DFT results

[BLYP] InCuAu (I4mm), (100) surface, 8.5 Å thin film (remark: doubtful: it includes the strain energy of another functional's geometry): surface energy per unit area = 0.34 J m-2
[vdW-DF-cx] Y3Zn4Al7 (P-1), neutral Zn vacancy (9-fold site), 28-atom cell: average DOS within approximately ±0.4 eV of the Fermi level = 0.408 states/eV per atom
[MACE-MPA-0 (machine-learned potential)] CuZrHf4 (P4/mmm), (101) surface, 12.1 Å thin film: surface energy per unit area = 1.86 J m-2
[vdW-DF3-opt1] MoLi2NaO3F3 (R3) (remark: doubtful): m_e* = 4.96 m0
[PET-OMat-S (machine-learned potential)] ZrTiO4 (P2/c), Y substituting for Zr, 1 in 4: substitution energy E_sub = 1.56 eV
[GGA-PBEsol] Co2Fe9Mn (P4/mmm), Cr at the Fe position (Cr_Fe) (site 4 of 4), substituted fraction x = 1/18 (remark: doubtful): average DOS within approximately ±0.4 eV of the Fermi level = 0.932 states/eV per atom, spin polarization near E_F = 10.08 %, total spin magnetic moment of the cell = 46.61 μ_B, maximum site-projected spin moment = 2.560 μ_B
[SCAN+rVV10] MgKSbCl6 (P312), (11-20) surface, 10.0 Å thin film: IP = 7.22 eV
[GGA-PBEsol] Ru2MnAs (Fm-3m): Debye temperature (elastic) = 439.7 K